* SrLi2Se2 [P-3m1], (11-20) slab, t_film = 8.6 Å: TPSS theoretical minimum vertical band gap 2.940 eV
* PdRb2Cl3I [Amm2], (110) slab, t_film = 4.1 Å: PBEsol theoretical minimum vertical band gap 1.873 eV
* PtSnS2Se2 [C2/m], free-standing 2D crystal, thickness 1 layer: HSE06+D3 theoretical minimum vertical band gap 2.247 eV
* BiSr4Te2Br [I4/mmm], (100) slab, t_film = 6.6 Å: HISS+SOC theoretical minimum vertical band gap 1.811 eV
* Cs2Se (cesium selenide), (010) surface slab, ~10 Å thick, outermost Cs replaced by K: HSE06 theoretical minimum vertical band gap 2.744 eV
* CdCa2O3 [P-3m1], (10-10) slab, t_film = 5.9 Å: HSE06 theoretical minimum vertical band gap 2.868 eV
* Ag2MgGeS4 [I-4], (100) slab, t_film = 14.1 Å: HSE06 theoretical minimum vertical band gap 2.413 eV
* SrGeF6 [Fm-3m]: HSE06 theoretical minimum vertical band gap 8.678 eV